| formula | functional | remark | result |
|---|---|---|---|
| C diffusion in bulk fcc Ir | r²SCAN | this method missed its lab check | E_mig (interstitial C) 1.55 eV |
| diffusion of carbon along the Σ5 (210)[001] symmetrical tilt grain boundary in body-centered cubic tungsten | RPBE | the same calculation in r2SCAN missed its lab check; may depend on the cell's width | activation energy for migration of interstitial C along [001] 1.06 eV |
| C diffusion along the Σ13 (431)[-111] symmetric tilt grain boundary in bcc Mo | PBEsol | the same calculation in r2SCAN missed its lab check | activation energy for migration of interstitial C along [-111] 0.71 eV; activation energy for migration of interstitial C along [2-57] 1.85 eV |